Calculated properties

Crystal; Case; Theory; Remark; Result
a-HfO2–La2O3–SiO2 (68.7 mol% HfO2, 22.7 mol% La2O3, 8.6 mol% SiO2); -; r²SCAN+rVV10; a learned potential made the glass; "average BEC of Hf 4.79 e; average BEC of La 4.20 e; average BEC of O -2.45 e; average BEC of Si 3.30 e"
a-O57.14Al28.57Mg14.29; F-for-O substitution (F_O), mean across sites, Fermi energy at the valence band edge, with molecular F2 and molecular O2 as reference states; r2SCAN meta-GGA; "the same calculation in HSE06 failed its lab check; a learned potential made the glass"; "defect formation energy (q = +1) -2.27 eV; defect formation energy (q = 0) 1.96 eV; defect formation energy (q = -1) 5.50 eV"